When WMo3 [P2/m] is calculated with SevenNet-l3i5 (machine-learned potential) (remark: without LO-TO splitting), the ω_max(Γ) is 212 1/cm.